Computed values

α-cristobalite SiO2(101) with 4.9 Si-H per nm², reaction BuSH → SBu* + H* (by S-H scission, opening one of the surface's Si-O bonds; BuSH = butanethiol), 1.63 nm² cell; r²SCAN+rVV10 (remark: this method missed its lab check on barriers); activation energy Ea referenced to the adsorbed state: 1.74 eV; saddle-point energy relative to the isolated reactants: 1.32 eV